Simulation summary

With r2SCAN+rVV10, we obtain for cubic PbRbCl3 a share of Pb s in the valence edge of 33 %.